Calculated properties

When Sr2PI in R-3m is calculated with r2SCAN, the formation energy is -1.68 eV/atom.
We ran r²SCAN+rVV10 on CsLi$_{14}$TaSb$_{4}$S$_{20}$ in P2$_{1}$ and found that its formation energy is -1.06 eV/atom.
We ran r2SCAN on La3O2(O2)3 in Cm and found that its formation energy is -2.45 eV/atom.
We ran PBEsol on LiSr$_{2}$(SO$_{4}$)$_{2}$(OH) in P3$_{1}$ and found that its formation energy is -2.14 eV/atom.
When LaNi2As2 in I4/mmm is calculated with r2SCAN, the formation energy is -0.90 eV/atom.
We ran r2SCAN on MgCr$_{2}$Pt$_{8}$Cu in P4/mmm and found that its formation energy is -0.41 eV/atom.
We ran r2SCAN on Re$_{6}$RuCN$_{2}$ in P-6m2 and found that its formation energy is -0.05 eV/atom.
We ran PBEsol on CsTi$_{50}$ in I4/m and found that its formation energy is 0.16 eV/atom.
When CuZn2AlSe4 in I-42m is calculated with r²SCAN+rVV10, the formation energy is -0.78 eV/atom.
When LiMg$_{4}$RhF$_{12}$ in I4$_{1}$md is calculated with r2SCAN, the formation energy is -3.29 eV/atom.
We ran r2SCAN on ZnSnP2 in P-3m1 and found that its formation energy is -0.17 eV/atom. In the lab, ZnSnP2 (I-42d) shows a formation enthalpy of -86.6 kJ/mol.
We ran r2SCAN on Ba$_{4}$Sn$_{3}$O$_{10}$ in Cmce and found that its formation energy is -2.45 eV/atom.
We ran r²SCAN+rVV10 on SbAsS$_{3}$ in Pnma and found that its formation energy is -0.21 eV/atom.
When Mn$_{2}$Pb in I4/mmm is calculated with r2SCAN, the formation energy is 0.19 eV/atom.
We ran r²SCAN+rVV10 on I-Cu2WS4 in I-42m and found that its formation energy is -0.53 eV/atom.
When Pt6SnBi in I4mm is calculated with r2SCAN, the formation energy is -0.20 eV/atom.
When CdF$_{2}$·2H$_{2}$O in I-4m2 is calculated with r²SCAN+rVV10, the formation energy is -1.53 eV/atom.
When Tc$_{3}$C in P-6m2 is calculated with PBEsol, the formation energy is -0.06 eV/atom.
When Sr$_{13}$YCu$_{27}$PdO$_{28}$ in P1 is calculated with B3LYP, the formation energy is -1.64 eV/atom.
When Sc$_{3}$AsSe$_{3}$ in Pm-3m is calculated with r²SCAN+rVV10, the formation energy is -1.77 eV/atom.
We ran r²SCAN+rVV10 on SrWO4 in I41/amd and found that its formation energy is -2.85 eV/atom. In experiments on SrWO4 (I41/a), the formation enthalpy is -398.3 kcal/mol (298 K).
We ran r²SCAN+U on Pb$_{2}$Lu$_{2}$Bi$_{4}$O$_{11}$ in Cm and found that its formation energy is -1.97 eV/atom.
We ran r²SCAN+U+rVV10 on Cu$_{7}$Al$_{2}$O$_{10}$ in P-1 and found that its formation energy is -1.45 eV/atom.
When K$_{4}$Ba$_{8}$SbAs$_{3}$O$_{4}$ in Pm is calculated with r²SCAN+rVV10, the formation energy is -1.74 eV/atom.